Calculated properties

According to r²SCAN, HfZr2Ni (Cmcm) has a calculated bandgap of 0.00 eV.
At the HSE level, InAl3P4 (P-43m) shows a calculated bandgap of 2.40 eV.
According to HSE, monoclinic Cd15ReO8Te8 (C2) has a calculated bandgap of 0.00 eV.
According to HSE, Cu2Al2Se3S (C2) has a calculated bandgap of 2.47 eV.
At the r2SCAN+rVV10 level, wurtzite ZnS (P63mc) shows a calculated bandgap of 2.78 eV. In experiments on it, the band gap is 3.91 eV (2H, 2 K, gap at Gamma).
According to r²SCAN, orthorhombic Cu2MgIn2S5 (C222) has a calculated bandgap of 0.72 eV.
At the HSE level, orthorhombic CaGaO(BO3) (Ccc2) shows a calculated bandgap of 5.82 eV.
At the HSE level, triclinic LaMnO(AsO4) (P-1) shows a calculated bandgap of 3.57 eV.
At the r2SCAN+D4 level, paraguanajuatite (bismuth triselenide) shows a calculated bandgap of 0.69 eV. Experiment gives it a band gap of 0.27 eV (tetradymite, 298 K).
At the HSE level, triclinic CaZrGeO5 (P-1) shows a calculated bandgap of 5.67 eV.
At the HSE level, trigonal Mg2In2Se2S3 (P-3m1) shows a calculated bandgap of 2.35 eV.
According to HSE, rhombohedral CaAl2Sb2O7 (R32) has a calculated bandgap of 4.36 eV.